Computed values

crystal; symmetry; case; theory; result
orthorhombic Al10 Co3 Ni1 Ti2; #38; +0.8% [010] uniaxial strain; r2SCAN; "average DOS within approximately ±0.4 eV of the Fermi level 0.424 states/eV per atom; E(ε) − E(0) 0.739 meV atom⁻¹; σ_uniaxial (tensile > 0) 2.023 GPa"
monoclinic Fe2 Pd1 Pt1 Te8; #12; -; PBEsol+SOC; "average DOS within approximately ±0.4 eV of the Fermi level 0.695 states/eV per atom; highest spin magnetic moment among all atomic sites 0.704 μB; maximum on-site orbital magnetic moment (absolute value) 0.070 μB"
orthorhombic As2 Fe1 Pd1 Sr1; #22; -; LDA; "average DOS within approximately ±0.4 eV of the Fermi level 0.620 states/eV per atom; highest spin magnetic moment among all atomic sites 2.084 μB"
B5Al2As3Sb4; R3m; -; PBEsol; average DOS within approximately ±0.4 eV of the Fermi level 0.269 states/eV per atom